At the ωB97X-D3(BJ) level, Pt(CH$_3$)$_2$(cod)(g) + SiH$_2$I$_2$(g) → Pt(CH$_3$)(cod)I(g) + SiH$_2$ICH$_3$(g) (cod: 1,5-cyclooctadiene) shows a Pt-I distance (new bond, first product) of 2.58 angstrom, a Pt–I Mayer bond order in the first product (new bond) of 0.80 and a Hirshfeld atomic charge of platinum in product 1 of 0.35 e.